Computed values

According to PBE, tantala (Ta₂O₅) (space group Cmmm) (-2% biaxial strain in the (100) plane) has a longest O bond length in the first coordination shell of 2.194 Å and an out-of-plane strain normal to (100) of 1.381 %. At the rev-vdW-DF2 level, BaO₂Pb (space group Pma2) (+1% uniaxial strain along [100]) shows a longest O bond length in the first coordination shell of 2.247 Å and an average transverse strain of -0.275 %. According to PBEsol, Fe₂GaO₄ (space group Imma) (+0.5% biaxial strain in the (100) plane) has a longest O bond length in the first coordination shell of 2.041 Å and an out-of-plane strain normal to (100) of -0.552 %. According to PBEsol, monoclinic hafnia (space group P2₁/c) (at 6 GPa) has a longest O bond length in the first coordination shell of 2.186 Å and a volume change of -3.342 %.